formula; symmetry; case; functional; calculated Eg [eV]; experiment
CuO₂Br; -; (11-20) film, about 9 Å thick (on the ordered crystal's own axes), with Ni for the outermost Cu; PBEsol+DMFT; 0.00; -
intermetallic Fe₂Al(110) slab; I4₁/amd; 7.6 Å film; HISS; 0.00; -
Pb₈Te (lead telluride); I4/mmm; (001) facet, 5.0 Å film; HSEsol; 0.00; -
NaAg2AsO4; I-42m; (100) surface, 4.9 Å film; HISS; 3.24; -
InGa₃P₃Sb(11-20) slab; P3m1; 10.1 Å film; GGA-PBEsol; 0.93; -
MoP; -; (110) film, about 8 Å thick, with As for the outermost P; r²SCAN; 0.00; -
intermetallic Mg₄RhNi(110) slab; P4/mmm; 4.4 Å film; TM; 0.00; -
intermetallic Sc₅PdGa₄(110) slab; P4/mmm; 9.4 Å film; HSE; 0.00; -
TaB (tantalum boride); P2₁/m; -; TPSS; 0.00; TaB (Cmcm): band gap 0 eV (a metal, no gap)
Ru6Al5P; Immm; -; HSE; 0.00; -
ZnInF₆ (zinc indium fluoride); R-3; -; HSE; 0.00; -
intermetallic Sc₃RhNi₂(110) slab; P4/mmm; 4.4 Å film; HSE; 0.00; -
ZnSb2; P21/c; -; BEEF-vdW; 0.35; -
GaAl2PSb2; Imm2; -; HSE; 1.12; -
TiPdSi (titanium palladium silicide); Pnma; (110) facet, 9.7 Å film; EV93; 0.00; -
intermetallic Ca₂LaY(110) slab; P4mm; 10.5 Å film; MS-PBEl; 0.00; -